{"formula": "bare W(110)", "case": "reaction Mo(CO)6 → Mo(CO)5* + CO* at a full inhibitor layer of 1,2,4-triazole (bound by triazole → C2H3N3*; 2.7 per nm²), 1.48 nm² cell", "xc": "r²SCAN+rVV10", "remark": "an unconfirmed saddle", "reacting Mo-C distance at the transition state [Å]": 2.57, "reacting C-W distance at the transition state [Å]": 2.23}